compound & symmetry & case & functional & calculated E$_{g}$^dir [eV] \\
\hline
trigonal ordered Cd$_{0.75}$Mg$_{0.25}$Se$_{0.75}$Te$_{0.25}$ & No. 156 & +1% [11$\bar{2}$0] uniaxial strain & HSE06@PBE & 1.417 \\